{"compound": "Bi6HfO8(PO4)2", "space_group": "C2, #5", "system": "point defect Bi_{i}, in the growth that favours it most", "method": "r²SCAN with HSE06 band edges", "ΔHf (EF = E_VBM + Eg/2) [eV]": 2.48}